{"formula": "FrRbS2", "sg": "Imm2", "xc": "r2SCAN+rVV10 shifted to the HSE06 gap", "refractive index at 589 nm for light polarized along a": 1.78, "n (E ∥ b, λ = 589 nm)": 1.99, "refractive index along the c axis at 589 nm": 1.78}
{"formula": "RbNaNpCl5", "sg": "C2/c", "xc": "r2SCAN+rVV10 shifted to the HSE06 gap", "589 nm refractive index for polarization 29° off the c-axis": 1.62, "n (E ∥ b, λ = 589 nm)": 1.63, "refractive index at 589 nm in a direction 11° from the a axis": 1.64}
{"formula": "LiAgAl2Se4", "sg": "I-4", "xc": "r2SCAN shifted to the HSE06 gap", "refractive index at 589 nm (E ⊥ c)": 2.42, "refractive index along the c axis at 589 nm": 2.39}
{"formula": "Co2(TeO3)F2", "sg": "Pnma", "xc": "r2SCAN+U shifted to the HSE06 gap", "refractive index at 589 nm for light polarized along a": 1.96, "n (E ∥ b, λ = 589 nm)": 1.98, "refractive index along the c axis at 589 nm": 1.88}